Simulation summary

formula; case; functional; remark; result
CH₃NC(CH₃)NCH₂(ads) → CH₃NC(CH₃)NCH(ads) + H(ads) on RuAl(110) with mixed Al/Ru termination; -; rev-vdW-DF2; -; "C-H distance in the transition state (breaking bond) 1.47 Å; magnitude of the transition state's imaginary frequency (rigid slab) 727 cm-1; net Bader charge on the adsorbate in the transition state -0.93 e; zero-point correction to the forward barrier -0.09 eV"
reaction CH* → C* + H* on Co/Si-terminated CoSi(100) precovered with 15.4 Si per nm²; 1.17 nm² surface supercell; RPBE//rev-vdW-DF2; "the surface itself rearranges; the layer rearranges into a higher form than its reference, and a lower one may exist"; reverse activation barrier from the separately adsorbed products 1.35 eV
amorphous In-Zn-O with In:Zn = 1:2; "O atom (bonded to 1 In and 3 Zn; 2.92 Å from the defect) at interstitial H (charge -1; as a hydroxyl; nearest metals Zn at 2.2 Å, In at 2.5 Å, Zn at 2.5 Å, Zn at 2.6 Å and Zn at 2.7 Å)"; r2SCAN; "not checked against measurements; a learned potential made the glass; it may ionize in a larger cell; metals trap two of the electrons, and in HSE06 such forms are almost never as stable as charge +1; includes a lasting rearrangement of the glass; without the cell's charged background, about 0.2 eV higher per unit of positive charge; with the core hole its sign may differ"; "initial-state O 1s binding-energy shift (relative to its element's mean in the defect-free film) -0.09 eV; initial-state O 1s binding-energy shift (relative to the same atom without the defect) -0.04 eV"
amorphous Ga₂O₃; "O atom (bonded to 3 Ga; 3.89 Å from the defect) at interstitial H (charge +1; as a hydroxyl; nearest metals Ga at 2.5 Å, Ga at 2.5 Å, Ga at 2.8 Å, Ga at 2.9 Å and Ga at 3.2 Å)"; r2SCAN; "not checked against measurements; a learned potential made the glass; includes a lasting rearrangement of the glass; without the cell's charged background, about 0.2 eV higher per unit of positive charge; with the core hole its sign may differ"; "initial-state O 1s binding-energy shift (relative to its element's mean in the defect-free film) 0.87 eV; initial-state O 1s binding-energy shift (relative to the same atom without the defect) 0.18 eV"
bare (110)-oriented RuO₂ surface; ordered monolayer of the amine C18H39N (R-NH2 → RNH2*, R = octadecyl), coverage 3.4 molecules nm⁻², 2 per surface cell; r2SCAN+rVV10 on rev-vdW-DF2 geometries; "not checked against measurements; r2SCAN+rVV10's magnetism here may be an artefact"; work function of the uncoated surface 5.61 eV
m-HfO₂; Mn substitutional on Hf (MnHf), q=-2, 5 unpaired e⁻, no carrier–phonon scattering, n_def = 1×10²⁰ cm⁻³, a<b<c; PBEsol (partly with r2SCAN force constants) + T-matrix and Boltzmann transport; "the same calculation in r2SCAN missed its lab check on dopants that give free carriers; the defect's scattering is probably a little low; leaves out scattering by the defect's spin or reorientation; the host's anharmonic force constants fit less well than usual"; "lattice thermal conductivity at 300 K (along a) 11.2 W/(m K); lattice thermal conductivity at 300 K (along b) 12.8 W/(m K); lattice thermal conductivity at 300 K (perpendicular to a and b) 9.77 W/(m K)"
LiNbO3-type LiTaO₃; Be substitutional on Ta (BeTa); r2SCAN with HSE06 band edges; "a charge may not be stable; the host's gap is unsure; the carriers probably lie mostly on the host's atoms"; "transition level above valence band (+2/+1) 1.72 eV; transition level below conduction band (+2/+1) 3.72 eV; transition level above valence band (+1/0) 1.95 eV; transition level below conduction band (+1/0) 3.48 eV"
GaAs; Co in an interstitial position (Coᵢ), charge +1, spin 1, about Td symmetry, nucleus: Ga with 4 As at 2.41 to 2.49 Å and 1 Co at 2.57 Å, 2.57 Å from the atom with the most spin, mean of 4 alike; HSE06; -; "net spin on the atom (in its Voronoi cell) 0.001 electrons; net p spin on the atom (in its PAW sphere) 0.005 electrons; net d spin on the atom (in its PAW sphere) -0.004 electrons"